Calculated properties

Calculations on orthorhombic Zr<sub>4</sub>In<sub>2</sub>AlGa [No. 65] (-1% (001) biaxial strain) with r2SCAN+D3(BJ) yield an E<sub>strain</sub> of 2.910 meV per atom and an average in-plane normal stress (+ tensile, − compressive) of -2.205 GPa.

With PBEsol+DMFT, we obtain for CN<sub>2</sub>Ni [P6<sub>3</sub>/mmc] (remark: not the ground state) a calculated bandgap of 2.29 eV.

Calculations on Hf2P3 [Cmcm] with DFT (r2SCAN) yield a calculated bandgap of 0.00 eV.

Calculations on zinc-blende BeTe (+2.25% [110]/[001] shear strain) with MACE-MPA-0 (machine-learned potential) yield an E<sub>strain</sub> of 1.882 meV per atom and a shear stress τ of 1.156 GPa.

With DFT (PBEsol), we obtain for GeNi<sub>3</sub>Te<sub>4</sub> [I-42m] a ΔE<sub>f</sub> of -0.07 eV per atom.

Calculations on Cd<sub>2</sub>PtSn [Cmc2<sub>1</sub>] (+1% [001] uniaxial strain) with DFT (PBEsol) yield a volume per atom of 20.3 Å³/atom.

Calculations on Ti3Sn [Pmmn] with MS-B86bl yield a calculated bandgap of 0.00 eV.

Calculations on Na3AlF6 [I4/mmm] (at 5 GPa) with DFT (r2SCAN) (remark: doubtful) yield an orientationally averaged effective hole mass (harmonic average) of 4.687 m0.